Computed values

According to r2SCAN on HSE06 geometries, a vacancy of C next to a vacancy of C in 4H-SiC (P63mc) (4H polytype, charge -1, spin 1/2, on the quasi-cubic site of C and the quasi-cubic site of C, about C1 symmetry, nucleus: C with 4 Si at 1.88 Å, 1.88 Å from the atom with the most spin) (remark: in a test radical the isotropic part was over 25% off the all-electron value) has an isotropic ¹³C hyperfine coupling constant of 21.2 MHz and a dipolar ¹³C hyperfine coupling constant T (A∥ = a_iso + 2T) of 3.01 MHz.